| Formula | Space group | Case | Method | Remark | Result |
|---|---|---|---|---|---|
| Al$_6$Mn$_3$V$_2$Nb | Imm2, No. 44 | - | LAK | doubtful | m$_h$* (harmonic average over directions) 0.521 m₀ |
| Ga$_2$Ag$_2$LaSr | P$\bar{3}$m1, No. 164 | - | DFT-r2SCAN | without LO-TO splitting | highest optical phonon frequency at Γ 157 1/cm |
| Ba3Sc2ZrO9 | P-3m1 | +4.5% biaxial strain in the (11-20) plane | HSEsol+SOC | - | volume per atom 15.0 Å³/atom |
| Al$_2$Sc$_2$InN$_5$ | Imm2, No. 44 | - | PET-OMAD-S (machine-learned potential) | - | volume per atom 12.8 Å³/atom |